Crystal, Symmetry, Case, experimental value, Theory, Remark, Result
Heusler Ni2ZnGe, -, -, -, DFT-r2SCAN, -, density of states within about 0.2 eV of the Fermi level 0.447 states/eV per atom; mean Fermi velocity 6.804 10⁵ m/s
Mg1 Se1 Sn1 Te1, #187, -, -, DFT (LDA), -, density of states within about 0.2 eV of the Fermi level 0.538 states/eV per atom
B2 CoFe, -, -, "ordered moment 2.9 μB (for Fe, ordered alloy, neutron diffraction and magnetometer)", DFT-r2SCAN, -, density of states within about 0.2 eV of the Fermi level 0.333 states/eV per atom; spin polarisation near the Fermi level -15.35 %; largest spin moment on one atom 3.091 μB
WC-type MoN, P-6m2, +3% biaxial strain in the (0001) plane, -, DFT-PBEsol, -, "density of states within about 0.2 eV of the Fermi level 0.558 states/eV per atom; mean Fermi velocity 6.016 10⁵ m/s; energy relative to the unstrained cell 34.88 meV/atom; mean in-plane stress, positive in tension 18.43 GPa"
CaPd2ZrSn2, R3m, -, -, RPBE, -, density of states within about 0.2 eV of the Fermi level 0.730 states/eV per atom
TaWCo4, F-43m, no spin, -, PW91, -, density of states within about 0.2 eV of the Fermi level 1.726 states/eV per atom
Ag2 Al2 Co1 Ti1, #38, -, -, DFT-PBEsol, -, density of states within about 0.2 eV of the Fermi level 0.613 states/eV per atom
Mg7Nb, Fm-3m, -, -, DFT-r2SCAN, doubtful, density of states within about 0.2 eV of the Fermi level 0.331 states/eV per atom
Ag3 Cu3 Sn2, #38, (001)-plane biaxial strain: -1.6%, -, DFT (LDA), -, density of states within about 0.2 eV of the Fermi level 0.257 states/eV per atom
Hf1 S2 Se1 Sn2 Te3, -, sheet, -, DFT-r2SCAN, -, density of states within about 0.2 eV of the Fermi level 0.204 states/eV per atom
CsCl-type CuTi, -, -, -, DFT-r2SCAN, -, density of states within about 0.2 eV of the Fermi level 0.539 states/eV per atom; mean Fermi velocity 4.021 10⁵ m/s; spin polarisation near the Fermi level -12.00 %; largest spin moment on one atom 0.696 μB
β1-NiZn, -, -, -, DFT-PBE, -, density of states within about 0.2 eV of the Fermi level 0.313 states/eV per atom
Co1 Ir1 Ru1 Ta1, #47, "uniaxial [100] strain of +1.6%, laterally clamped", -, DFT-PBEsol, -, "density of states within about 0.2 eV of the Fermi level 0.863 states/eV per atom; mean Fermi velocity 3.898 10⁵ m/s; energy relative to the unstrained cell 4.402 meV/atom; uniaxial stress, positive in tension 6.690 GPa"
Ge2 Ni1 Pt3 Si2, #6, (010)-plane biaxial strain: -0.8%, -, DFT-PBE, -, "density of states within about 0.2 eV of the Fermi level 0.290 states/eV per atom; energy relative to the unstrained cell 1.123 meV/atom; mean in-plane stress, positive in tension -1.400 GPa"
Ga1 Sb1 Se1 Te2, #160, -, -, PBEsol+D3(BJ), -, density of states within about 0.2 eV of the Fermi level 0.189 states/eV per atom
Ag7 Li1, #225, -, -, DFT-PBEsol, -, density of states within about 0.2 eV of the Fermi level 0.273 states/eV per atom; shear modulus (Hill average) 35.47 GPa; Young's modulus (Hill average) 95.21 GPa; elastic constant C11 122.2 GPa; elastic constant C12 89.68 GPa; elastic constant C44 59.39 GPa
As1 Hf1 P1 V1, #44, keeping the TaVAsP lattice, -, optB88-vdW, -, density of states within about 0.2 eV of the Fermi level 0.756 states/eV per atom; mean Fermi velocity 2.108 10⁵ m/s; spin polarisation near the Fermi level -15.75 %; largest spin moment on one atom 0.274 μB
Cl6 K2 W1, #225, (001)-plane biaxial strain: +0.5%, -, DFT-PBE, -, "density of states within about 0.2 eV of the Fermi level 1.246 states/eV per atom; energy relative to the unstrained cell 0.050 meV/atom; mean in-plane stress, positive in tension 0.087 GPa"
Ni1 Pt1 Si4, #166, keeping the CoNiSi4 lattice, -, DFT-PBEsol, -, density of states within about 0.2 eV of the Fermi level 0.277 states/eV per atom
Co1 Ge2, #164, pressure: 4 GPa, -, DFT-PBEsol, -, density of states within about 0.2 eV of the Fermi level 0.603 states/eV per atom; mean Fermi velocity 4.031 10⁵ m/s
ordered Hf0.75Ti0.25Si, #65, -, -, DFT-PBE, -, density of states within about 0.2 eV of the Fermi level 0.269 states/eV per atom
K1 O3 Sn1, #99, sheared by +3.6% between the [100] and [001] axes, -, DFT-PBEsol, -, density of states within about 0.2 eV of the Fermi level 0.959 states/eV per atom; energy relative to the unstrained cell 1.468 meV/atom; shear stress 0.792 GPa
Ag3 Ni3 Sn2, #25, "biaxially strained by +1% in the (010) plane, cell otherwise fixed", -, DFT-PBEsol, -, "density of states within about 0.2 eV of the Fermi level 0.625 states/eV per atom; energy relative to the unstrained cell 2.715 meV/atom; mean in-plane stress, positive in tension 2.821 GPa"
L12 ScPd3, #221, -, -, DFT-PBE, -, density of states within about 0.2 eV of the Fermi level 0.641 states/eV per atom; mean Fermi velocity 3.732 10⁵ m/s; shear modulus (Hill average) 62.35 GPa; Young's modulus (Hill average) 163.9 GPa; elastic constant C11 200.1 GPa; elastic constant C12 120.4 GPa